CH3OH* → CH2OH* + H* on Ru(10-11)
functional: rev-vdW-DF2
C–H distance in the transition state, breaking bond: 1.47 Å
transition-state imaginary-mode wavenumber with immobile slab atoms, sign dropped: 928 cm-1
net Bader charge of the adsorbate at the transition state: -0.11 e
ZPE correction to the forward barrier: -0.16 eV